With GGA-PBEsol, we obtain for GaSb deformed to +2% strain a mixing energy relative to the binary end members of 0.0 meV per atom.